DFT results

Within r2SCAN+rVV10, a parallel bilayer of BN midway between Ab Bc and Ab Ca stacking (sites lettered from the bottom, anions in capitals, doped by two symmetric gates, carriers at 300 K, atoms held fixed) (remark: not checked against measurements) is found to have an electronic free energy relative to Ab Bc stacking with 3×10¹³ holes per cm² of 3.51 meV per unit cell, an electronic free energy relative to Ab Bc stacking with 1×10¹³ holes per cm² of 4.21 meV per unit cell, an electronic free energy relative to Ab Bc stacking with 0.3×10¹³ holes per cm² of 4.43 meV per unit cell and an electronic free energy relative to Ab Bc stacking with no carriers of 4.52 meV per unit cell.